Simulation summary

According to PBEsol on HSE06 geometries, the Y_Al–Y_Al complex in wurtzite aluminum nitride (charge state -1, total spin 1/2, point group approx. Cs) has an integrated spin density summed over all Al sites of 0.29 electrons, an integrated spin density summed over all N sites of 0.33 electrons and an integrated spin density summed over all Y sites of 0.38 electrons.
According to DD-PBE0 on HSE06 geometries, the N_O–V_Al complex in theta-aluminum oxide (-3 charge state, total spin 1/2, 4-fold coordinated Al site (mean Al–O distance 1.77 Å) and 3-fold coordinated O site (mean O–Al distance 1.83 Å), approximate point group Cs) has an integrated spin density summed over all Al sites of 0.00 electrons, an integrated spin density summed over all N sites of 0.91 electrons and an integrated spin density summed over all O sites of 0.10 electrons.